Computed values

## WO3 (tungstic oxide) [P2_1/c], Pt_{W}
HSE06 results
remark: this charge state isn't settled
shortest Pt–O bond length, q = -1: 1.88 Å
Δr(Pt) from the lattice site, q = -1: 0.25 Å
shortest Pt–O bond length, q = -2: 1.93 Å
Δr(Pt) from the lattice site, q = -2: 0.20 Å
shortest Pt–O bond length, q = -3: 1.93 Å
Δr(Pt) from the lattice site, q = -3: 0.19 Å

## cubic scandium(III) oxide [Ia-3], Pt_{Sc}, 24d site, 6-fold O coordination, mean distance 2.12 Å
DD-RSH-CAM results
shortest Pt–O bond length, q = 0: 2.00 Å
Δr(Pt) from the lattice site, q = 0: 0.11 Å
shortest Pt–O bond length, q = -1: 1.99 Å
Δr(Pt) from the lattice site, q = -1: 0.25 Å
shortest Pt–O bond length, q = -3: 1.99 Å
Δr(Pt) from the lattice site, q = -3: 1.19 Å